Computed values

Si vacancy near the interface of SiO2 on the polar faces of 4H-SiC (model 4), 3.8 Å into the 4H-SiC from interface 2, the C face, (000-1), of 4H-SiC against SiO2, at a site bonded to 4 C by DFT-HSE06 (remark: one site in one model; this method missed its lab check) -> isotropic C$\bar{1}$3 hyperfine coupling of the atom with the largest spin density, charge state -3 118.0 MHz